crystal, space group, system, method, remark, result
L21 NbRu₂Al, -, -, DFT (LDA), -, N(E) within ~0.2 eV of E_F 0.083 states/eV per atom
tetragonal Ba₂SrRuO₆, "I4/m, tetragonal", "-1.5% biaxial strain in the (001) plane, other dimensions held", r2SCAN+D3(BJ), not the ground state, N(E) within ~0.2 eV of E_F 0.428 states/eV per atom; spin polarization near E_F 99.99 %; maximum atom-resolved spin moment 1.183 μ_B
cubic TiTaNbIr, "F-43m, cubic", -1% biaxial strain in the (001) plane, DFT (LDA), -, N(E) within ~0.2 eV of E_F 0.738 states/eV per atom; average Fermi velocity 3.688 10⁵ m/s
rhombohedral TaZrCrMo₃, "R3m, rhombohedral", -, DFT-r2SCAN, "doubtful: the average over energy may be far from the value at the Fermi level itself, and can even change the other way", N(E) within ~0.2 eV of E_F 0.583 states/eV per atom
Sn4PbSi3, R3m, -, DFT-r2SCAN, -, N(E) within ~0.2 eV of E_F 0.105 states/eV per atom
tetragonal Mg₄Zn₃Ga, "P4/mmm, tetragonal", -, DFT-HSE06, -, N(E) within ~0.2 eV of E_F 0.275 states/eV per atom
cubic CrCu₄In, "F-43m, cubic", -, GAM, -, N(E) within ~0.2 eV of E_F 0.444 states/eV per atom; spin polarization near E_F -5.59 %; maximum atom-resolved spin moment 3.674 μ_B
tetragonal MoMnFeAl, "P4mm, tetragonal", +2.4% biaxial strain in the (100) plane, DFT-HSE06, -, N(E) within ~0.2 eV of E_F 0.200 states/eV per atom; average Fermi velocity 4.101 10⁵ m/s; elastic strain energy 21.00 meV/atom; mean in-plane normal stress in the tension-positive convention 10.75 GPa